Computed values

Formula; Case; Functional; Monoclinic angle [degrees]; Volume per cation site [Å³]
monoclinic Hf₀.₅Zr₀.₅O₂ of space group P21/c doped with La at a 6.25% cation-site fraction and H at a 3.12% anion-site fraction; zero external stress, random alloy modelled by one Hf₁₅Zr₁₅La₂O₆₂H₂ SQS; r2SCAN+rVV10; 98.5; 35.16